Experiment gives ReSi2 (phase not stated) a work function of 4.02 eV.
Task: estimate the GGA-PBE result for the tetragonal ReSi2 (1 1 0) surface in I4/mmm, tetragonal.
Answer: vacuum work function 4.70 eV